Calculated properties

Formula & System & Functional & Remark & ε(2-/-) − E$_{v}$ [eV] & E$_{c}$ − ε(2-/-) [eV] \\
\hline
alpha-quartz SiO$_{2}$ & $\mathrm{Cu_{Si}}$ defect, spin-polarized, total moment 2 μB at charge state -1 and 1 μB at charge state -2 & r2SCAN & this method missed its lab check & 4.05 & 2.56 \\